At the r2SCANh level, PrSc15Mo8O48 (Fmm2) (remark: 4f levels left out) shows a calculated band gap with spin-orbit coupling of 2.90 eV.
According to r²SCAN, the (001) surface of NaCu9Si3 (C2/m) has an adsorption energy of whole CH4 in r2SCAN of -0.12 eV.
At the a learned potential, on slabs that it relaxed and DFT didn't level, PdTe5 (P2/m) shows a mean surface energy of the equilibrium shape, from slabs that a learned potential relaxed and DFT didn't of 0.41 J/m², a share of the equilibrium shape on its main form of face, from slabs that a learned potential relaxed and DFT didn't of 31 %, a flatness of the equilibrium shape, from slabs that a learned potential relaxed and DFT didn't of 1.292, an elongation of the equilibrium shape, from slabs that a learned potential relaxed and DFT didn't of 1.01 and a sphericity of the equilibrium shape, from slabs that a learned potential relaxed and DFT didn't of 0.92.
According to r²SCAN, SrCa2Zn (P4mm) has a formation energy of -0.10 eV per atom.
According to r2SCAN+rVV10, a neutral vacancy on the Bi sublattice (V_Bi) in Ag2Bi4Te7 (R-3m) (under bismuth-rich conditions) has a formation energy of 0.14 eV.
At the r²SCAN level, the (211) surface of NbCuAl2 (P4/mmm) shows a surface energy of 2.22 J/m².
According to r²SCAN, the (112) surface of Eu4H9 (I4/mmm) has a work function of 3.41 eV.
According to r²SCAN, Sc7In8RuF48 (R-3) has a density of 3.92 g/cm³, an energy above competing phases of 6 meV/atom and a cohesive energy of 4.87 eV/atom.
According to r²SCAN, ReFe15Pt40 (P1) has a bulk modulus of 231 GPa.
According to r²SCAN, the (211) surface of Mn4Ir7Ge6 (Im-3m) has a surface energy of 1.62 J/m².
According to DD-RSH-CAM with spin-orbit coupling, CaZn2Se3 (Cc) has a calculated band gap of 3.38 eV.
According to r2SCAN+rVV10, Ga4SnAs2Te (I-42m) has a magnetic moment of 0.00 μB per atom.
At the r²SCAN level, Pr5Si4 (P41212) (remark: 4f moments left out) shows a magnetic moment of 0.22 μB per atom.
At the HSE level, Ba6WMo3O18 (R3) shows a volume of 14.9 Å³ per atom.
According to r²SCAN, YNiAg (Pmma) has a magnetic moment of 0.00 μB per atom.
According to r2SCANh, YCu18Sc17O36 (P-3m1) has a volume of 12.8 Å³ per atom.
At the r²SCAN level, Ca2ZnAsN (P21/m) shows a formation energy of -1.05 eV per atom.
According to r²SCAN, Ca2CuSi3 (Fmmm) has a shear modulus of 58 GPa and a Young's modulus of 138 GPa.
At the r2SCAN+rVV10 level, BaSiSe3 (C2/m) shows a bulk modulus of 32 GPa.
At the TDDFT on the F centre (PBE0, in an embedded cluster) level, BeTe (F-43m) shows a mean energy of the F centre's absorption band by TDDFT of 2.00 eV, a photon energy of the lowest part of the F centre's band by TDDFT of 1.997 eV and a splitting of the F centre's band by TDDFT of 0.00 eV.
According to r²SCAN, the (001) surface of NiGeSb (Pbca) (spin-restricted) has a work function of 4.79 eV.
According to r2SCAN+rVV10, the (103) surface of HgBeTe2 (I-42d) has a surface energy of 0.51 J/m².
According to r2SCAN+rVV10, Ti3Te4 (C2/m) has a volume of 24.6 Å³ per atom.
According to r2SCAN+rVV10, Mg5Rh6Sb (Immm) has a magnetic moment of 0.00 μB per atom.